Computed values

Within DFT (LDA), the (001) surface of Li2O (space group P42/mnm) (13.8 Å film) is found to have an electron affinity of 2.05 eV.